First-principles data

crystal; symmetry; method; softest optical mode frequency at q = 0 (negative if unstable) [cm-1]
trigonal Mg₂AsCl; P3m1, No. 156; r2SCAN+D3(BJ); 79.30